formula  space group  system  functional  remark  result
ReW2Si6  Fmmm, no. 69  -  r2SCAN meta-GGA  -  energy of formation -0.28 eV/atom
Au2Ti9C6Cl4  P-31m, no. 162  (0001) surface plane  r2SCAN meta-GGA  on (0001), O next to Au, H to Au and Ti  energy of H2O's fragments side by side in r2SCAN 0.56 eV
D022-Ga3Ti  I4/mmm, no. 139  -  r2SCAN meta-GGA  -  energy of formation -0.40 eV/atom
Sc5Se6S2  R-3m, no. 166  -  r2SCAN+rVV10  -  shear modulus 28 GPa; Young's modulus 71 GPa
Ti4Bi4BaO15  P1, no. 1  -  r2SCAN meta-GGA  -  energy of formation -2.52 eV/atom
Nb2Sn2O7  C2/c, no. 15  -  r2SCAN+rVV10  -  volume 13.8 Å³/atom
Ta4Hf2LuN8  Cmcm, no. 63  -  r2SCAN meta-GGA  -  density 13.11 g/cm³; energy above competing phases 21 meV/atom; cohesive energy 7.42 eV/atom; states at Fermi level 0.19 per eV per atom
AgSbO4H2  C2/m, no. 12  -  rev-vdW-DF2  -  energy of formation -1.00 eV/atom
Ta2SrO4  Pbcm, no. 57  -  HSE06 hybrid DFT  -  theoretical band gap 1.78 eV
CdBe3Te4  I-42m  -  r2SCAN meta-GGA  -  density 5.31 g/cm³; energy above competing phases 40 meV/atom; cohesive energy 3.14 eV/atom
CuBeTe2  I-42d  (112) surface  r2SCAN meta-GGA  -  adsorption energy of H by r2SCAN -0.13 eV
GeNb7S16  P-1, no. 2  (0 1 0) surface plane  r2SCAN+rVV10  -  surface energy 0.17 J/m2
Mo5P6  P-6m2, no. 187  -  r2SCAN meta-GGA  -  elongation of the equilibrium shape 1; flatness of the equilibrium shape 1.35; share of the equilibrium shape on its main form of face 37 %; mean surface energy of the equilibrium shape 1.95 J/m²; formation energy of a 5 nm particle -0.419 eV per atom; sphericity of the equilibrium shape 0.91
RuTh13SrS13  P4/mmm, no. 123  -  r2SCAN+rVV10  -  density 9.15 g/cm³; energy above competing phases 26 meV/atom; cohesive energy 6.65 eV/atom; states at Fermi level 0.63 per eV per atom
Pr2TeSe2  Pnma, no. 62  -  r2SCAN meta-GGA  -  energy of formation -2.06 eV/atom
OsSi2P4  P1, no. 1  (0 1 0) surface plane  r2SCAN meta-GGA  may be polar  surface energy 1.46 J/m2
Pd15Ir4Ti13N6  Pm-3m, no. 221  -  GGA-PBEsol  -  shear modulus 111 GPa; Young's modulus 287 GPa
TaRbCs3O4  Ima2, no. 46  -  r2SCAN+rVV10  -  density 4.00 g/cm³; energy above competing phases 90 meV/atom; cohesive energy 4.66 eV/atom; states at Fermi level 0.17 per eV per atom
ordered Rb0.5K0.5CuTe  P2/m, no. 10  -  r2SCAN meta-GGA  -  shear modulus 9 GPa; Young's modulus 23 GPa
Al2CuAsSe2  I-4m2, no. 119  -  HSE06 with spin-orbit coupling where it matters, at 300 K  -  density-of-states mass of the holes in HSE06 0.75 mₑ
GaLiCs2As2  Ibam, no. 72  -  optB86b-vdW  -  energy of formation -0.63 eV/atom
Al31CeN32  P-43m, no. 215  -  HSE06 hybrid DFT  -  theoretical band gap with spin-orbit coupling 1.91 eV
ZrHf2O5S  P2_1/c, no. 14  -  r2SCAN+rVV10  -  energy of formation -3.49 eV/atom
AlN  -  -  DFT-LDA  -  net moment 0.00 μB/atom